Task: estimate the GGA-PBE result for hexagonal Na₂Pd₃Ni₃Ge₄ in P6/mmm (+1% uniaxial strain along [0001], other dimensions held).
Answer: mean NN distance 2.579 angstrom, shortest Ge–neighbor distance in the first coordination shell 2.402 angstrom and longest Ge bond length in the first coordination shell 2.573 angstrom

Q: What does GGA-PBEsol give for rhombohedral Sc₂Pt₈GaSb in R3m (at 6 GPa)?
A: The volume per atom is 16.8 Å³/atom.

Task: estimate the PET-OMat-S (machine-learned potential) result for rhombohedral Mg₅Zn₃SSe₇ in R3m (remark: without LO-TO splitting).
Answer: highest-frequency Γ mode without LO–TO splitting 362 cm⁻¹

Q: What does GGA-PBE give for hexagonal ordered WSe₀.₅Te₁.₅ in P-6m2 (P3m1 order with 0% unlike pairs) (remark: doubtful: it includes the strain energy of another functional's geometry)?
A: The relative energy vs. the P3m1 ordering with 7% heteroatomic pairs is 1.967 meV per atom.